Simulation summary

compound	symmetry	theory	formation energy from the elements [eV atom⁻¹]
monoclinic CoNiSn4Y2	Pm	DFT (r2SCAN)	-0.47
Ti2Ni9Ir	C2/m	DFT (r2SCAN)	-0.30
orthorhombic AsLa2Rh8	Amm2	DFT (r2SCAN)	-0.54
rhombohedral CaCo2Si	R-3m	DFT (r2SCAN)	-0.32
monoclinic GaSnZr2	P2_1/m	DFT (r2SCAN)	-0.65
Ti4RhC2S	P-6m2	DFT (r2SCAN)	-1.09
C18H18ClN3O4	P1	r²SCAN+rVV10	-0.21
Sc4Pt2Ag3	P-3m1	DFT (r2SCAN)	-0.69
cubic NPdV3	Pm-3m	DFT (r2SCAN)	-0.73
rhombohedral CuMnSSe	R3m	DFT (r2SCAN)	-0.62
CaSc4Ag5	P4/mmm	DFT (r2SCAN)	-0.26
Mg7Ag2Zn2	Imm2	DFT (r2SCAN)	-0.05
monoclinic AlCaO5Ta	P2_1/c	DFT (r2SCAN)	-3.32
tetragonal GaRh4Sb3Sr2	P-4m2	DFT (r2SCAN)	-0.78
tetragonal CoHfMnZr	P4mm	DFT (r2SCAN)	-0.18
orthorhombic AlCuTi	Cmcm	DFT (r2SCAN)	-0.35
hexagonal AsLi6P	P-6m2	DFT (r2SCAN)	-0.81
Ag2HgO4	I41/a	DFT (r2SCAN)	-0.17
orthorhombic IrMn3	Pmmn	DFT (r2SCAN)	-0.34
hexagonal MgN2STi4	P-6m2	DFT (r2SCAN)	-1.39
monoclinic C8H8N2Se	P2_1/c	r²SCAN+rVV10	-0.04
Ba4SbAs2	I-42d	r²SCAN+rVV10	-1.29
K5PtAuO2	P4/mmm	r²SCAN+rVV10	-0.82
monoclinic AcK2NpTe4	P2/m	r²SCAN+rVV10	-1.59